| Compound | Symmetry | Functional | Result |
|---|---|---|---|
| UK5O5 | C2/m | r²SCAN+U | magnitude of the U spin magnetic moment with spin-orbit coupling 0.83 μ_B |
| Tl3Mn2PuSe6 | C2/m | r²SCAN+rVV10 | magnitude of the Mn spin magnetic moment with spin-orbit coupling 4.16 μ_B; magnitude of the Pu spin magnetic moment with spin-orbit coupling 4.21 μ_B; total m_s (with SOC) 12.87 μB per formula unit |
| Ta2TiZr | F-43m | DFT-r2SCAN | magnitude of the Zr spin magnetic moment with spin-orbit coupling 0.17 μ_B; magnitude of the Ti spin magnetic moment with spin-orbit coupling 1.12 μ_B; total m_s (with SOC) 1.38 μB per formula unit |
| NpSc2MnO8 | Cmmm | DFT-r2SCAN | magnitude of the Mn spin magnetic moment with spin-orbit coupling 2.48 μ_B; magnitude of the Np spin magnetic moment with spin-orbit coupling 0.96 μ_B |
| Ti2Pu2O5S2 | I4/mmm | DFT-r2SCAN | magnitude of the Pu spin magnetic moment with spin-orbit coupling 4.20 μ_B; total m_s (with SOC) 9.73 μB per formula unit |
| Pu2ThCa3N6 | C2/m | DFT-r2SCAN | magnitude of the Pu spin magnetic moment with spin-orbit coupling 3.53 μ_B; total m_s (with SOC) 7.70 μB per formula unit |
| PaNiRa2O6 | Fm-3m | r²SCAN+U | magnitude of the Ni spin magnetic moment with spin-orbit coupling 1.47 μ_B; total m_s (with SOC) 1.07 μB per formula unit |
| Tl2AgF8 | C2/m | DFT-r2SCAN | magnitude of the Ag spin magnetic moment with spin-orbit coupling 0.54 μ_B |
| Ca2FePt2 | Immm | DFT-r2SCAN | magnitude of the Fe spin magnetic moment with spin-orbit coupling 3.13 μ_B; magnitude of the Pt spin magnetic moment with spin-orbit coupling 0.18 μ_B |
| Tl2PbCuN6O12 | Fmmm | r²SCAN+U | magnitude of the Cu spin magnetic moment with spin-orbit coupling 0.55 μ_B |
| V4Cr3Ir | P4/mmm | DFT-r2SCAN | magnitude of the V spin magnetic moment with spin-orbit coupling 1.04 μ_B; magnitude of the Ir spin magnetic moment with spin-orbit coupling 0.23 μ_B; total m_s (with SOC) 0.69 μB per formula unit |
| IrEuLiH6 | F-43m | DFT-r2SCAN | magnitude of the Eu spin magnetic moment with spin-orbit coupling 6.67 μ_B; total m_s (with SOC) 6.98 μB per formula unit |
| C15 Ir2U | - | DFT-r2SCAN | magnitude of the U spin magnetic moment with spin-orbit coupling 1.70 μ_B; magnitude of the Ir spin magnetic moment with spin-orbit coupling 0.14 μ_B; total m_s (with SOC) 1.66 μB per formula unit |
| Mn2TeSe2 | Immm | DFT-r2SCAN | magnitude of the Mn spin magnetic moment with spin-orbit coupling 4.01 μ_B; magnitude of the Te spin magnetic moment with spin-orbit coupling 0.18 μ_B; total m_s (with SOC) 8.03 μB per formula unit |
| Pt9IrMn2 | P4/mmm | DFT-r2SCAN | magnitude of the Mn spin magnetic moment with spin-orbit coupling 4.10 μ_B; magnitude of the Ir spin magnetic moment with spin-orbit coupling 0.56 μ_B |
| UCa2Na3Se6 | C2/m | r²SCAN+rVV10 | magnitude of the U spin magnetic moment with spin-orbit coupling 1.22 μ_B |